According to DFT (r2SCAN), C3 Ta1 Ti2 [P-3m1] has a formation energy of -0.9 eV/atom. At the DFT (r2SCAN) level, Ru3 Si1 [P4/mmm] shows a formation energy of -0.3 eV/atom. According to hybrid DFT (HSE06), Cd2 S1 Se2 Zn1 [Cmc2_1] has a formation energy of -0.8 eV/atom. At the r²SCAN+rVV10 level, B1 O3 Rh1 [R-3c] shows a formation energy of -1.8 eV/atom. According to r²SCAN+rVV10, TlLaS2 [R-3m] has a formation energy of -1.7 eV/atom. According to DFT (r2SCAN), Ag1 Ga6 Na1 [P4/mmm] has a formation energy of -0.1 eV/atom. According to r²SCAN+rVV10, Hg1 Pm4 S2 [Cmcm] has a formation energy of -1.5 eV/atom. According to r²SCAN+rVV10, Ag2 Cd1 Se3 Si1 Te1 [Cm] has a formation energy of -0.3 eV/atom. At the rev-vdW-DF2 level, Ta1 Te5 [Cmcm] shows a formation energy of -0.1 eV/atom. At the DFT (r2SCAN) level, Y2Pd2Al [C2/c] shows a formation energy of -0.9 eV/atom. At the rev-vdW-DF2 level, Ge1 Ti2 [P6_3/mmc] shows a formation energy of -0.6 eV/atom. According to DFT (r2SCAN), Y2Hf3N4 [P-3m1] has a formation energy of -1.8 eV/atom.